First-principles data

PBEsol gives ScCoC2 (space group P4/nmm) (remark: doubtful: two programs disagree under PBEsol) an extinction coefficient at 589 nm of 3.005 and an extinction coefficient at 193 nm of 1.724.

r²SCAN gives In2Al2NAs3 (space group Cmmm, No. 65) (remark: doubtful) an extinction coefficient at 589 nm of 1.677.

BEEF-vdW predicts that SbAs3Se2Te4 (space group Pm, No. 6) (remark: doubtful) has an extinction coefficient at 589 nm of 4.955.

MGGAC gives As4Se2S3 (space group C2/c) (-1.2% uniaxial strain along [100]) (remark: doubtful) an extinction coefficient at 589 nm of 0.327.

HSE06 predicts that chalcopyrite silver gallium selenide (space group I-42d, No. 122) (remark: doubtful: two programs disagree under PBEsol) has an extinction coefficient at 589 nm of 0.217.

PBEsol predicts that W3MoO12 (space group I4mm) (+2.4% uniaxial strain along [100], other dimensions held) (remark: doubtful) has an extinction coefficient at 589 nm of 0.505.

sX-LDA gives O (oxygen) (space group P4_2/mnm, No. 136) (pressure: 6 GPa) an extinction coefficient at 589 nm of 0.000 and an extinction coefficient at 193 nm of 0.000.

r2SCAN+rVV10 gives PbGe2Si5 (space group Pmm2, No. 25) (pressure: 4 GPa) (remark: doubtful) an extinction coefficient at 589 nm of 0.578.

PBEsol gives intermetallic HfAg5 (space group P4/mmm, No. 123) (remark: doubtful) an extinction coefficient at 589 nm of 3.906.

rev-vdW-DF2 predicts that GeAsS3 (space group C2/m, No. 12) (fixed SiAsS3 cell) (remark: doubtful) has an extinction coefficient at 589 nm of 0.863.

PBEsol predicts that In5GaAs3Sb3 (space group Pmm2) (+1.5% biaxial strain in the (100) plane, other dimensions held) (remark: doubtful) has an extinction coefficient at 589 nm of 1.734.

r²SCAN predicts that Pb4SSe2Te (space group F222, No. 22) (remark: doubtful) has an extinction coefficient at 589 nm of 1.960.

evGW0@r2SCAN gives Tl4CdHgSi2S8 (space group P-42m, No. 111) (remark: doubtful) an extinction coefficient at 589 nm of 0.000.

r²SCAN gives HfTaGe (hafnium tantalum germanide) (space group P4/nmm, No. 129) (remark: doubtful: two programs disagree under PBEsol) an extinction coefficient at 589 nm of 2.950.

r2SCAN0 predicts that In4Ga3AlSb8 (indium gallium aluminum antimonide) (space group P-4m2, No. 115) (remark: doubtful) has an extinction coefficient at 589 nm of 0.313 and a RI at 193 nm of 1.326.

HSE06 predicts that KBaHgSb (space group P-43m) (remark: doubtful) has an extinction coefficient at 589 nm of 2.522.

PBEsol predicts that intermetallic Pd4CuAgSn2 (space group P4/nmm, No. 129) (remark: doubtful) has an extinction coefficient at 589 nm of 2.518.

M08-HX predicts that In4Al2Sb3As3 (space group P-4m2, No. 115) (remark: doubtful) has an extinction coefficient at 589 nm of 0.000.

PBEsol predicts that TaW2B4 (tantalum tungsten boride) (space group Immm, No. 71) (sheared by +3.38% between the [100] and [010] axes) (remark: doubtful: two programs disagree under PBEsol) has an extinction coefficient at 589 nm of 4.513 and an extinction coefficient at 193 nm of 2.294.

HSE06 gives AgSnTlS3 (silver tin thallium sulfide) (space group Cmcm, No. 63) (under biaxial strain of -1.6% in the (001) plane) (remark: doubtful) an extinction coefficient at 589 nm of 0.358.

HSE06 gives Au2CdGeS4 (space group Pmn2_1, No. 31) (remark: doubtful) an extinction coefficient at 589 nm of 0.000.

r²SCAN gives Mn4GaC2As (space group P-6m2, No. 187) (remark: doubtful: two programs disagree under PBEsol) an extinction coefficient at 589 nm of 3.071.

PBEsol predicts that V4GaPb (space group P4/mmm) (remark: doubtful: two programs disagree under PBEsol) has an extinction coefficient at 589 nm of 2.716.

PBEsol predicts that In4AlP4Sb (space group Imm2, No. 44) (under biaxial strain of +3% in the (001) plane, other dimensions fixed) (remark: doubtful) has an extinction coefficient at 589 nm of 1.055.